DFT results

## am-SiO2 with a surface OH concentration of 4.1 per nm², O atom (in C3H6O; bonded to C, and to Si of the surface; accepting an H bond from O) of reacted acetone (inserted into a surface Si-O bond), 0.69 nm⁻² coverage
r²SCAN ΔSCF on r²SCAN+rVV10 geometries results
remark: its lab check passed, but had no case like this; one small patch, and a learned potential made the glass; the surface is metastable, as it has a lower form; other products may be lower
BE(O 1s) relative to E_vac of the surface prior to adsorption (single-line experimental calibration): 538.41 eV
O 1s BE shift from the substrate signal: 0.21 eV
ΔBE_initial(O 1s) vs. substrate peak: 0.40 eV
O 1s final-state shift vs. the substrate line: -0.19 eV